Calculated properties

An In atom (bonded to 5 O; 2.76 Å from the defect) at interstitial H (charge +1; as a hydroxyl; nearest metals Zn at 2.3 Å, Zn at 2.5 Å, In at 2.5 Å, In at 2.6 Å and In at 2.8 Å) in amorphous InGaZnO4 was studied in HSE06 on r2SCAN geometries (remark: such values missed their lab check, which had only other elements; a learned potential made the glass; the sign means little, as η is near 1), where its quadrupole coupling C_Q of ¹¹⁵In equals 252 MHz.